otherwise clean AlN(10-10), reaction Ga(CH3)3(g) + NH2* → NH(Ga(CH3)2)* + CH4(g) (exchange with a surface group; the two bonds swap partners) at a surface Al atom, a neighbouring N bears H, 1.23 nm² cell / RPBE//r2SCAN+rVV10 (remark: not checked against measurements; other bonds change too; the reference surface relaxed to a lower form; the surface rearranged as it relaxed) / transition-state energy relative to an intermediate: 1.92 eV / transition-state energy relative to the separated reactants: 0.26 eV / reverse barrier height with respect to an intermediate: 1.78 eV
interstitially incorporated Rh in amorphous Sc₂O₃, charge +2, Fermi level at mid-gap, mean over cells' lowest sites / PBEsol on r2SCAN geometries (remark: not checked against measurements; a learned potential made the glass) / incorporation energy with respect to bulk Rh: 2.33 eV / solution energy referenced to the isolated Rh atom: -4.34 eV
amorphous In-Zn oxide (In:Zn = 2:1), O atom (bonded to 2 In and 2 Zn; 2.63 Å from the defect) at interstitial H (charge -1; as H on metal; nearest metals In at 2.0 Å, In at 2.1 Å, In at 2.8 Å, In at 3.0 Å and Zn at 3.0 Å) / HSE06 on r2SCAN geometries (remark: such values missed their lab check; a learned potential made the glass; usually not the lowest form at this charge; includes a lasting rearrangement of the glass) / ¹⁷O C_Q: 2.98 MHz
Ta substituting for Al at the Σ5 (310)[001] symmetric tilt grain boundary in CsCl-type RhAl, one solute atom per 0.84 nm² / GGA-PBEsol (remark: not checked against measurements) / Δ(2γ_int) per solute atom in the Rice-Wang model, solute at its most stable site on either fracture surface (negative = embrittling): -0.07 eV
amorphous oxide of In and Zn in the atomic ratio 1:3, O atom (neighbours Zn at 1.89 Å (which has 3 O), Zn at 2.06 Å (4 O), Zn at 2.06 Å (4 O), In at 2.25 Å (5 O); 1.57 Å from the defect) at an O vacancy (charge +2; the missing O was bonded to 1 In and 3 Zn; nearest metals Zn at 2.1 Å, Zn at 2.1 Å, In at 2.5 Å, Zn at 2.8 Å and In at 3.3 Å), 1 eV broadening, energy scale calibrated to ZnO's measured peak / r2SCAN with a full core hole (remark: not checked against measurements; a learned potential made the glass) / O K-edge XAS peak cross-section (1st of 4 peaks): 1.27 Mb / σ_peak (O K-edge, 2nd of 4 peaks): 0.78 Mb / absolute height of the 3rd of 4 oxygen K-edge absorption peaks: 0.45 Mb / σ_abs at the 4th of 4 O K-edge maxima: 0.49 Mb
bare tetragonal W₂N(001), of the β-Mo₂N type, ordered monolayer of the thiol C12H26S (R-SH → RS* + ½ H2, R = dodecyl), 3.64 molecules per nm², 2 per cell / BEEF-vdW on rev-vdW-DF2 geometries (remark: not checked against measurements; the uncoated surface has a lower, rebuilt form) / ΔE_rxn per molecule (vs uncoated surface + gas, negative if favourable): -2.61 eV
amorphous Ga-Zn oxide (Ga:Zn = 1:1), Zn atom (bonded to 4 O; 2.33 Å from the defect) at interstitial H (charge +1; as a hydroxyl; nearest metals Zn at 2.3 Å, Zn at 2.4 Å, Zn at 2.4 Å, Zn at 2.6 Å and Ga at 3.6 Å) / r²SCAN (remark: such values missed their lab check; a learned potential made the glass) / ⁶⁷Zn quadrupole coupling constant (C_Q): 26.4 MHz / quadrupolar asymmetry parameter ηQ: 0.06
gas-phase dissociation BMe2(SiMe3)⁺ → BMe2 + SiMe3⁺ / ωB97M-V//ωB97X-D3(BJ) (remark: not checked against measurements) / energy of dissociation at 0 K: 1.83 eV